Simulation summary

gaseous Hf(OMe)3(CO), name: carbonyltrimethoxohafnium by ωB97M-V//ωB97X-D3(BJ) (remark: not checked against measurements) → AEA 0.69 eV
gaseous C2F5Cl, name: chloropentafluoroethane by PBE0-D3(BJ)//ωB97X-D3(BJ) (remark: not checked against measurements) → EA (adiabatic, highly elongated anion geometry) 0.68 eV, vertical detachment energy of the anion (strongly elongated geometry) 3.19 eV
gaseous AlMe2(OH), name: hydroxodimethylaluminium by CCSD(T)//ωB97X-D3(BJ) (remark: not checked against measurements; the ion is at best metastable) → AEA -0.10 eV, vertical electron detachment energy of the anion 0.61 eV
gaseous Mo(NtBu)2Me, name: bis(tert-butylimido)(methyl)molybdenum by B2GP-PLYP-D3(BJ)//ωB97X-D3(BJ) (remark: not checked against measurements; a ground state's spin is unsure) → AEA 1.04 eV